First-principles data

Formula	Space group	Functional	Remark	Result
BaNdV2O5	P4/mmm	r2SCAN meta-GGA	doubtful: the run may have ended in a false, metastable or unconverged electronic or spin state	ΔE_f -2.94 eV per atom
BeMgS6Zn4	Cm	TASK	-	computed bandgap 4.36 eV